First-principles data

| Crystal | Space group | Case | Method | Remark | Calculated band gap [eV] |
|---|---|---|---|---|---|
| Ba2LiCuAs2 | Amm2 | - | sX-LDA | - | 0.6 |
| TaTiV3W | R3m | - | r²SCAN+SOC | - | 0.0 |
| MgAuCu2 (100) surface | I4/mmm | film 3.9 angstroms in thickness | hybrid DFT (HSE06) | - | 0.0 |
| Sc4Au2AgGa (11-20) surface | R-3m | film 9.5 angstroms in thickness | DFT-PBEsol | - | 0.0 |
| ErTiGe (001) surface | P4/nmm | film 7.6 angstroms in thickness | PBEsol+DMFT | 4f levels left out | 0.0 |
| YRhZn | P-62m | - | hybrid DFT (HSE06) | - | 0.0 |
| Ti4IrCu | - | (110)-oriented film, ~8 Å thick, outermost Cu replaced by Ag | DFT-PBEsol | - | 0.0 |
| ScAgSe2 (10-10) surface | P-3m1 | film 16.7 angstroms in thickness | hybrid DFT (HSE06) | - | 1.7 |